Relaxed structures from a DFT study of an O vacancy near the interface of amorphous ZrO2 on amorphous Al2O3

They can include metastable forms and reference structures, such as a clean host or a free molecule. Learned potentials proposed many of the starting structures, and made any amorphous part.

A periodic cell (Al52O157Zr40), relaxed in HSE06:
249
Lattice="11 0 0 0 11 0 0 0 23.5601" pbc="T T T"
Al 7.709 5.689 0.004
O 0.681 4.507 0.136
Al 3.25 7.14 0.071
Zr 0.004 6.55 0.163
Zr 4.606 2.274 0.437
Zr 1.078 9.458 0.404
O 9.587 3.076 0.514
O 3.708 5.422 0.542
O 2.271 0.146 0.591
O 7.085 7.239 0.559
Zr 8.092 1.794 0.821
Zr 4.433 9.993 1.01
O 10.07 8.266 1.083
Zr 8.027 8.899 1.082
O 1.651 7.544 1.225
O 4.344 7.787 1.404
O 8.526 10.943 1.44
O 7.405 4.978 1.637
O 0.824 1.938 1.681
O 6.263 9.8 1.732
Zr 5.296 5.811 1.905
O 4.318 1.114 2.001
O 4.979 3.705 2.004
O 10.221 5.85 2.115
Zr 10.941 3.804 2.152
O 0.78 9.734 2.411
O 6.93 1.664 2.595
O 3.329 9.9 2.678
Zr 2.065 0.601 2.78
O 1.554 4.307 3.053
Zr 10.62 7.979 3.088
O 8.428 8.933 3.144
Zr 2.931 7.966 3.215
O 3.869 6.177 3.351
O 6.588 6.647 3.449
Zr 7.301 10.786 3.372
Zr 8.21 5.311 3.451
Zr 5.11 2.458 3.612
O 9.43 3.555 3.566
O 1.262 6.993 3.854
O 3.236 1.654 4.115
O 8.915 0.606 4.335
O 6.934 3.934 4.346
O 9.34 6.908 4.406
O 0.948 0.679 4.465
O 6.114 9.613 4.548
Zr 2.536 5.06 4.562
O 4.337 4.022 4.668
Zr 7.414 7.968 4.928
Zr 8.317 2.461 5.037
O 10.928 8.895 4.957
O 6.371 1.505 5.125
O 3.423 8.457 5.08
Zr 10.382 10.755 5.549
O 1.773 3.439 5.615
O 7.457 5.991 5.829
O 8.589 9.394 5.826
Zr 2.266 1.414 5.982
Zr 5.654 4.898 6.04
Zr 10.797 7.134 6.142
O 4.069 0.371 6.212
O 10.103 1.896 6.237
O 1.535 5.965 6.205
O 10.159 5.146 6.328
Zr 4.653 9.402 6.285
O 4.11 6.053 6.504
O 6.425 8.353 6.727
O 7.988 3.288 6.848
O 1.232 10.841 6.782
O 4.813 3.271 7.118
Zr 5.657 1.391 7.234
Zr 0.747 4.135 7.209
O 7.707 0.779 7.474
O 1.015 8.101 7.509
Zr 8.449 5.197 7.567
Zr 7.725 9.724 7.62
O 9.859 10.534 7.616
O 9.402 7.227 7.734
O 1.615 2.333 7.85
Zr 2.784 6.959 7.797
O 6.395 5.114 8.001
O 3.689 8.751 8.025
O 5.7 10.452 8.018
Zr 9.412 1.715 8.11
O 10.091 3.717 8.503
Zr 0.655 9.893 8.454
O 1.586 5.38 8.582
O 6.01 2.224 9.085
Zr 5.037 4.022 9.074
O 10.863 0.874 9.516
O 4.143 5.952 9.484
O 8.367 9.26 9.488
O 8.58 5.565 9.588
Zr 2.188 1.706 9.732
O 2.074 10.45 9.772
Zr 4.294 10.391 9.789
O 3.221 3.549 9.924
Zr 9.452 7.427 9.92
O 8.596 2.331 10.032
O 0.031 8.707 10.078
O 2.316 7.364 10.198
O 5.785 8.621 10.253
Zr 2.209 5.283 10.512
Zr 9.685 4.126 10.62
O 6.043 0.107 10.682
O 0.813 3.803 10.704
Zr 6.8 1.943 10.911
O 5.891 3.889 10.974
Zr 4.489 7.3 11.004
O 3.661 1.012 11.089
O 10.594 6.082 11.125
Zr 7.284 9.587 11.204
O 3.609 9.104 11.446
Zr 10.286 0.769 11.47
Zr 1.559 8.904 11.539
O 8.451 7.848 11.604
O 1.3 1.432 11.741
O 8.254 0.46 11.892
O 10.165 2.668 12.147
O 8.312 4.453 12.166
O 3.299 5.97 12.192
O 6.185 6.544 12.16
Al 6.58 4.82 12.257
O 10.985 10.098 12.338
Al 0.888 3.135 12.369
Al 2.859 1.125 12.709
O 6.618 2.167 12.945
Al 10.794 6.263 12.893
O 1.164 7.431 12.987
Al 7.558 7.339 13.124
O 0.657 4.735 13.242
O 7.013 9.116 13.177
O 2.148 10.477 13.405
O 2.296 2.868 13.458
Al 8.205 1.378 13.591
O 4.322 0.636 13.712
O 9.13 6.33 13.701
Al 2.819 6.61 13.811
O 9.881 0.755 13.879
O 6.66 4.65 14.032
Al 8.443 4.578 14.145
Al 0.394 10.7 14.106
O 3.591 8.211 14.153
Al 5.669 1.559 14.305
Al 3.637 10.045 14.406
O 8.749 2.862 14.483
O 7.066 0.484 14.71
O 4.428 5.885 14.653
Al 1.578 4.067 14.818
Al 6.894 9.716 14.844
O 6.809 7.327 14.9
O 0.889 1.215 15.122
Al 10.286 2.131 15.156
O 1.991 5.824 15.229
Al 4.947 7.556 15.189
Al 5.436 4.621 15.29
O 5.228 9.508 15.431
O 10.855 9.653 15.422
O 5.266 2.81 15.521
O 10.905 3.822 15.543
O 8.257 9.186 15.834
O 3.15 10.852 15.921
O 8.46 5.214 15.974
O 2.468 3.204 16.144
Al 8.227 7.315 16.088
Al 2.257 1.366 16.203
O 10 7.086 16.388
O 9.643 1.216 16.524
Al 10.269 5.188 16.62
Al 9.341 10.419 16.566
Al 0.071 8.459 16.701
O 4.347 7.362 16.843
O 5.867 4.879 17.046
Al 2.278 6.25 16.979
Al 4.372 10.333 17.177
Al 5.52 2.426 17.306
O 1.644 7.92 17.337
O 5.321 0.755 17.502
O 7.265 2.859 17.518
Al 7.656 4.665 17.503
O 0.737 5.51 17.543
O 7.365 7.162 17.669
Al 8.505 1.654 17.763
O 10.359 9.692 17.835
O 8.031 10.974 17.823
O 2.486 1.558 17.919
Al 2.547 3.395 17.955
Al 5.625 7.635 17.997
O 9.596 4.385 18.123
O 3.202 5.182 18.064
O 5.542 9.356 18.189
O 2.971 10.082 18.364
O 4.415 3.176 18.573
Al 4.911 4.985 18.624
Al 2.138 8.666 18.873
Al 6.876 10.254 18.9
O 1.169 3.544 19.134
Al 0.154 5.04 19.216
O 7.607 5.115 19.244
O 9.101 2.066 19.336
Al 2.673 0.514 19.425
O 5.317 6.588 19.351
Al 10.689 10.379 19.44
Al 7.99 6.963 19.463
O 0.848 0.642 19.733
O 9.716 6.872 19.678
O 7.63 8.852 19.703
Al 8.803 3.846 19.784
O 0.687 8.989 19.852
O 1.115 6.244 20.159
O 3.046 7.92 20.156
O 6.678 0.427 20.29
Al 0.99 2.311 20.394
O 2.742 2.002 20.459
O 5.327 4.445 20.453
Al 3.962 3.223 20.575
Al 0 7.553 20.607
O 9.439 10.794 20.589
Al 8.236 1.285 20.73
O 10.251 4.237 20.743
O 3.731 10.634 20.738
Al 2.68 6.311 21.001
O 7.825 3.054 21.074
Al 5.694 6.088 21.184
O 7.236 6.968 21.179
O 2.962 4.527 21.343
Al 5.239 0.299 21.447
Al 7.212 8.704 21.41
Al 3.937 8.885 21.382
O 5.045 2.238 21.595
O 5.629 9.377 21.721
Al 6.356 3.473 21.85
O 4.293 6.958 21.934
O 0.42 2.397 22.1
O 0.021 8.053 22.317
Al 9.479 10.623 22.338
O 8.414 1.005 22.503
Al 10.309 3.845 22.552
O 6.356 5.079 22.604
O 1.913 6.342 22.643
O 8.356 9.29 22.618
O 9.37 5.487 22.967
O 3.072 8.939 23.033
Al 2.453 4.552 23.111
O 0.002 10.941 23.112
O 5.036 0.38 23.225
O 2.728 2.781 23.448
Al 1.23 1.536 23.512
O 6.548 2.708 23.512

A periodic cell (Al104O315Zr80, charge +2), relaxed in HSE06:
499
Lattice="11 11 0 -11 11 0 0 0 23.5601" pbc="T T T"
O 0.683 4.504 0.136
Al 3.258 7.134 0.065
Al 3.261 18.135 0.095
Zr 0.003 6.546 0.161
O 0.692 15.507 0.162
Zr 0.009 17.552 0.169
Zr 1.091 9.459 0.385
Zr -6.399 13.249 0.413
Zr 4.616 13.267 0.434
Zr 1.083 20.458 0.397
O -1.407 3.072 0.51
O 3.709 5.419 0.547
O 7.074 7.228 0.545
O -3.911 7.264 0.513
O -1.405 14.083 0.534
O -8.717 11.142 0.584
O 2.279 11.146 0.58
O 3.718 16.417 0.565
Zr -2.901 12.804 0.809
Zr 8.104 12.785 0.807
Zr -6.565 9.98 1.033
Zr 4.462 9.99 1.006
O -0.93 8.263 1.091
Zr -2.969 8.901 1.092
Zr 8.03 8.885 1.058
O -0.925 19.265 1.071
O 1.645 7.549 1.24
O 1.634 18.553 1.271
O -6.654 7.773 1.436
O 4.355 7.773 1.402
O 8.538 10.928 1.431
O -2.478 10.952 1.442
O -3.586 5.002 1.597
O -3.588 15.976 1.612
O 0.837 1.94 1.655
O 6.285 9.784 1.73
O 0.847 12.942 1.69
O -4.738 9.798 1.757
Zr -5.673 5.784 1.902
Zr 5.314 5.808 1.879
O -6.684 12.106 1.998
O 4.326 12.092 1.991
O -6.017 14.702 1.986
O 4.989 14.678 2.017
Zr -0.037 3.788 2.143
O -0.779 5.843 2.115
O -0.781 16.847 2.128
Zr -0.002 14.811 2.167
O 0.786 9.759 2.4
O 0.747 20.796 2.392
O 6.94 12.629 2.599
O -4.054 12.68 2.595
O -7.688 9.875 2.703
O 3.341 9.887 2.665
Zr -8.937 11.597 2.752
Zr 2.071 11.576 2.765
O 1.58 4.297 3.058
Zr -0.33 7.989 3.076
O 8.469 8.923 3.12
O 1.584 15.309 3.12
Zr -0.356 19.017 3.072
Zr 2.972 7.957 3.202
O -2.562 8.967 3.156
Zr 2.977 18.937 3.265
Zr -2.733 5.352 3.39
O 3.914 6.172 3.362
O -4.359 6.695 3.389
O 6.634 6.659 3.442
Zr -3.673 10.805 3.366
Zr 7.385 10.771 3.366
Zr -2.744 16.323 3.397
O 3.92 17.145 3.39
O -1.546 3.583 3.549
Zr 5.149 13.39 3.602
Zr -5.863 13.473 3.58
O -1.524 14.575 3.58
O 1.307 6.987 3.851
O 1.271 18.065 3.908
O -7.7 12.583 4.141
O 3.273 12.578 4.127
O 6.949 14.96 4.235
O 8.971 11.69 4.252
O -4.034 14.951 4.322
O -1.615 6.947 4.386
O -2.065 11.62 4.355
O -10.08 11.797 4.401
O -1.627 17.923 4.412
O 6.104 9.61 4.495
O 0.964 11.683 4.47
Zr 2.551 5.079 4.554
O -4.876 9.677 4.588
Zr 2.655 15.998 4.618
O 4.402 14.923 4.707
O -6.65 15.01 4.664
Zr -3.573 7.976 4.904
Zr 7.469 7.96 4.896
O -0.015 8.912 4.948
Zr -2.62 13.495 5.021
Zr 8.317 13.502 5.015
O -0.095 19.939 4.951
O 3.463 8.476 5.071
O -4.581 12.527 5.122
O -7.514 8.428 5.158
O 6.406 12.534 5.193
Zr 10.386 10.812 5.499
O 1.766 3.461 5.622
Zr -0.59 10.755 5.551
O 8.541 9.56 5.727
O 1.839 14.402 5.687
O -3.508 6.037 5.767
O -2.362 9.368 5.834
O -3.512 17 5.83
Zr -8.74 12.463 5.917
Zr 2.3 12.392 5.962
Zr 5.834 15.754 5.995
Zr -5.316 15.912 6.011
Zr -0.19 7.172 6.14
Zr -0.112 18.162 6.109
O 1.535 5.986 6.212
Zr 4.76 9.455 6.157
O -0.873 12.914 6.247
O 1.599 16.936 6.176
O -0.989 1.956 6.27
O -0.84 5.176 6.295
Zr -6.295 9.448 6.32
O 4.112 11.422 6.338
O -0.782 16.181 6.386
O 4.105 6.019 6.508
O -6.929 11.496 6.451
O 4.169 16.916 6.467
O -9.768 10.871 6.637
O -3.285 3.484 6.702
O 6.485 8.338 6.668
O -4.554 8.385 6.732
O 1.263 10.845 6.795
O -3.017 14.306 6.841
Zr -5.203 12.446 7.144
O -6.123 14.282 7.095
Zr 0.706 4.142 7.198
O 4.901 14.288 7.222
Zr 0.802 15.151 7.252
Zr 5.746 12.433 7.426
O 1.038 8.132 7.527
O -3.245 11.789 7.508
Zr -2.531 16.248 7.544
O 1.126 19.123 7.451
Zr -2.515 5.227 7.56
Zr -3.227 9.716 7.617
Zr 7.811 9.705 7.591
O -1.108 10.521 7.616
O 9.96 10.5 7.592
O 7.783 11.807 7.615
Zr 2.91 17.916 7.667
O -1.581 18.353 7.679
Zr 2.772 6.934 7.785
O -1.566 7.229 7.754
O 1.612 2.345 7.874
O 5.819 10.378 7.944
O 1.626 13.311 7.94
O -4.558 5.319 7.992
O -7.212 8.696 8.034
O 3.748 8.743 7.979
O -5.261 10.496 8.034
O -4.589 16.12 8.003
Zr -1.537 12.735 8.126
Zr -1.449 1.593 8.231
O -0.995 3.708 8.431
Zr 0.832 20.944 8.379
Zr 0.685 9.937 8.483
O -0.845 14.713 8.522
O 1.547 5.377 8.579
O 1.607 16.48 8.576
O 4.027 12.024 8.947
Zr -5.998 15.067 9.04
O -8.516 10.881 9.111
O -5.354 13.075 9.124
Zr 5.165 15.238 9.054
O 6.199 13.423 9.232
O 4.097 5.958 9.453
O -2.649 9.205 9.484
O 8.42 9.309 9.5
Zr 4.314 10.058 9.53
O -0.193 11.84 9.544
O -2.333 16.65 9.538
O 4.14 17.096 9.504
O 0.038 0.751 9.552
O -2.397 5.549 9.604
O 3.28 14.653 9.746
Zr -6.628 10.324 9.832
O 2.154 10.493 9.811
Zr -8.965 12.835 9.844
Zr 2.32 12.815 9.789
O 3.177 3.588 9.91
Zr -1.495 7.392 9.925
O -2.555 13.47 9.891
Zr -1.466 18.515 9.898
O -2.049 2.128 10.126
O 5.795 8.507 10.141
O 0.044 8.757 10.103
O 0.174 19.807 10.058
O 2.276 7.364 10.182
O -5.289 8.664 10.333
Zr 2.091 5.306 10.536
Zr 2.224 16.297 10.506
O 2.281 18.354 10.462
O 0.801 3.634 10.643
Zr -1.417 4.005 10.628
Zr -1.312 15.152 10.591
O 5.806 10.942 10.733
O 0.901 14.753 10.706
O -4.978 11.087 10.762
Zr -4.247 12.957 10.842
O -5.091 14.917 10.894
Zr 4.521 7.23 11.011
O -7.418 12.052 11.023
O -0.289 6.018 11.079
Zr -6.604 7.338 11.111
Zr 5.636 12.895 11.118
O 5.622 15.042 11.084
O -0.365 17.096 11.125
Zr -3.681 9.575 11.212
Zr 7.276 9.608 11.187
O -7.507 9.24 11.348
O 3.651 9.064 11.382
Zr -0.664 11.679 11.499
Zr 10.149 11.822 11.494
O 3.719 12.672 11.496
O -2.506 7.82 11.598
Zr 1.59 8.878 11.559
O -2.534 18.856 11.569
O 1.238 1.38 11.784
O -2.725 11.473 11.809
O 1.311 12.407 11.763
Zr 1.463 19.832 11.76
O 8.213 11.318 11.949
O -0.875 13.628 12.029
O -2.753 4.461 12.139
O 6.194 6.517 12.135
O -2.671 15.472 12.126
O 3.284 5.944 12.168
O -4.828 6.607 12.195
Al -4.401 15.796 12.227
O 3.291 16.872 12.249
O -0.839 2.711 12.273
Al -4.471 4.87 12.279
Al 0.882 3.109 12.393
O -0.001 10.027 12.395
Al 0.82 14.127 12.384
O -0.079 21.071 12.354
Al -8.165 12.107 12.703
Al -0.185 6.231 12.864
Al 2.76 12.225 12.94
O 6.484 13.098 12.941
O -4.39 13.18 12.87
Al -0.259 17.226 12.913
O 1.172 7.415 12.977
Al -3.402 7.332 13.13
O 6.961 9.08 13.144
Al -3.446 18.335 13.095
O 1.111 18.38 13.122
O 0.764 4.744 13.173
O -3.901 9.123 13.177
O 0.521 15.685 13.279
O 2.312 2.825 13.443
O -8.877 10.429 13.395
O 2.14 10.488 13.442
Al 8.113 12.341 13.533
Al -2.785 12.399 13.52
O 2.15 13.869 13.571
O -1.837 6.279 13.673
O -6.687 11.615 13.662
O -1.913 17.334 13.696
Al 2.814 6.579 13.803
O 4.26 11.655 13.848
O -1.101 11.762 13.835
O 9.828 11.756 13.85
Al 2.855 17.525 13.867
O -4.368 4.646 14.037
O -7.37 8.178 14.035
O -4.342 15.637 13.999
Al -2.585 4.551 14.139
O 3.566 8.195 14.137
Al -10.665 10.702 14.094
Al 0.378 10.661 14.147
Al -2.564 15.584 14.149
Al -5.341 12.564 14.249
Al -7.36 10.028 14.386
Al 5.642 12.533 14.42
O -2.236 13.864 14.426
O -2.353 2.824 14.466
Al 3.609 10.019 14.457
O 4.421 5.878 14.624
O -3.931 11.505 14.637
O 7.039 11.45 14.716
O 4.427 16.883 14.693
Al 1.577 4.051 14.81
Al -4.095 9.745 14.827
Al 6.868 9.677 14.823
O -4.17 7.312 14.886
O 6.79 7.32 14.888
Al 1.509 15.03 14.889
O 0.851 1.209 15.086
Al -0.779 2.125 15.103
O 1.985 5.804 15.225
Al 4.929 7.549 15.18
Al -6.024 7.566 15.166
O 0.859 12.166 15.178
Al -0.739 13.109 15.169
Al -5.567 15.619 15.261
Al 5.442 15.625 15.324
O 1.976 16.769 15.255
O -5.773 9.503 15.36
O 5.203 9.486 15.424
O -0.186 9.624 15.441
O -0.176 20.649 15.413
O -0.142 3.832 15.452
O -5.747 13.814 15.463
O 5.25 13.831 15.565
O -0.138 14.786 15.609
O 8.235 9.172 15.822
O -2.776 9.192 15.853
O -7.879 10.817 15.896
O -2.565 5.197 15.966
O 3.08 10.779 15.98
O -2.563 16.197 15.969
O 2.431 3.175 16.134
Al -2.794 7.321 16.108
Al -2.794 18.309 16.08
Al -8.785 12.333 16.189
O 2.425 14.158 16.193
Al 2.218 12.315 16.276
O -1.027 7.077 16.391
O -1.02 18.072 16.383
O -1.42 12.193 16.505
O 9.618 12.216 16.5
Al -0.76 5.174 16.595
Al -1.686 10.4 16.598
Al 9.316 10.415 16.551
Al -0.77 16.176 16.649
Al 0.049 8.44 16.725
Al 0.049 19.452 16.693
O -6.63 7.413 16.819
O 4.336 7.351 16.836
Al 2.253 6.233 16.976
O -5.158 15.86 17.027
Al 2.222 17.22 17.003
O 5.862 15.89 17.073
Al -6.652 10.329 17.174
Al 4.343 10.313 17.213
O 1.626 7.903 17.349
Al -5.507 13.433 17.259
Al 5.5 13.425 17.341
O 1.627 18.905 17.328
O -5.716 11.765 17.406
O 5.283 11.752 17.447
Al -3.349 4.653 17.513
O 0.709 5.489 17.518
O -3.762 13.848 17.499
O 7.243 13.849 17.544
Al -3.372 15.652 17.503
O 0.695 16.503 17.572
O -3.642 7.165 17.683
O -3.649 18.142 17.664
O -2.989 10.957 17.847
O 8.016 10.968 17.816
Al -2.535 12.64 17.765
Al 8.496 12.649 17.756
O -0.663 20.686 17.822
Al 2.529 3.368 17.946
O -0.653 9.684 17.855
O -8.545 12.53 17.905
Al -5.378 7.647 18.003
Al 5.612 7.622 17.994
O 2.474 12.533 17.978
Al 2.534 14.374 17.989
O -1.428 4.364 18.101
O 3.177 5.164 18.052
O -1.441 15.372 18.135
O 3.187 16.181 18.067
O 5.54 9.347 18.198
O -5.458 9.375 18.188
O -8.04 10.067 18.363
O 2.964 10.065 18.415
Al 4.885 4.968 18.61
O -6.607 14.159 18.551
O 4.392 14.172 18.596
Al 4.897 15.991 18.638
Al 2.123 8.645 18.889
Al -4.114 10.22 18.936
Al 6.891 10.226 18.906
Al 2.126 19.65 18.87
O 1.149 3.532 19.117
Al 0.138 5.035 19.204
O 1.154 14.542 19.157
Al 0.122 16.036 19.249
O -3.424 16.1 19.245
O -1.898 2.051 19.331
O -3.396 5.108 19.254
O 5.295 6.57 19.344
O -1.921 13.053 19.329
O -5.692 6.598 19.358
Al -8.347 11.499 19.423
Al -0.326 21.367 19.426
Al -3.014 6.943 19.476
Al -0.319 10.37 19.459
Al 2.66 11.495 19.479
Al -3.013 17.937 19.459
O -1.284 6.848 19.671
O -3.373 8.821 19.732
O 7.642 8.825 19.701
O -10.168 11.627 19.733
O -1.285 17.83 19.681
Al -2.204 3.83 19.779
O 0.835 11.631 19.776
Al -2.222 14.83 19.785
O 0.665 19.971 19.834
O 0.674 8.976 19.864
O 1.111 6.233 20.15
O 3.038 7.91 20.169
O 1.103 17.226 20.19
O 3.026 18.912 20.166
O -4.337 11.414 20.295
O 6.676 11.412 20.282
Al 0.968 2.303 20.378
O -8.277 12.993 20.443
Al 0.979 13.308 20.415
O -5.694 15.424 20.443
O 2.73 12.997 20.497
O 5.317 15.444 20.452
Al -0.009 7.535 20.609
O -1.581 10.782 20.591
O 9.427 10.777 20.577
Al -7.059 14.211 20.573
Al 3.952 14.22 20.593
Al -0.01 18.542 20.609
O -0.756 4.226 20.732
O -7.287 10.621 20.745
Al -2.777 12.275 20.728
Al 8.234 12.272 20.723
O 3.731 10.628 20.769
O -0.775 15.215 20.755
Al 2.672 6.301 21.001
Al 2.67 17.309 21.022
O -3.202 14.037 21.066
O 7.82 14.039 21.07
Al -5.319 6.082 21.188
Al 5.683 6.071 21.169
O -3.759 6.94 21.204
O -3.769 17.946 21.177
O 2.95 4.519 21.344
Al -3.792 8.678 21.441
Al 7.214 8.682 21.407
Al -7.073 8.872 21.389
Al 3.941 8.873 21.387
Al -5.773 11.277 21.448
O 2.961 15.528 21.363
Al 5.249 11.288 21.451
O -5.98 13.223 21.603
O 5.046 13.233 21.602
O -5.378 9.361 21.716
O 5.636 9.363 21.722
Al -4.665 14.459 21.841
O 4.294 6.947 21.937
O -6.714 6.955 21.945
Al 6.357 14.466 21.85
O 0.416 2.395 22.09
O 0.42 13.403 22.122
O 0.018 8.045 22.318
Al -1.522 10.624 22.34
Al 9.488 10.611 22.324
O 0.031 19.051 22.316
Al -0.69 3.842 22.544
O -2.576 12.013 22.502
O 8.421 11.992 22.498
O -4.666 5.068 22.609
O 1.913 6.342 22.648
O -2.646 9.296 22.631
O 8.366 9.274 22.606
Al -0.69 14.842 22.568
O -4.656 16.065 22.595
O 1.919 17.344 22.675
O -1.623 5.487 22.953
O 3.08 8.931 23.04
O -1.621 16.49 22.968
Al 2.453 4.547 23.111
O -7.922 8.927 23.056
O 0.004 10.936 23.111
Al 2.463 15.55 23.129
O 0.016 21.937 23.09
O -5.963 11.354 23.229
O 5.067 11.374 23.228
O 2.73 2.775 23.436
Al 1.234 1.529 23.488
Al -3.294 5.713 23.516
Al 1.243 12.541 23.515
O -4.46 13.698 23.505
O 6.56 13.702 23.515
O 2.738 13.782 23.46
Al -3.293 16.687 23.529
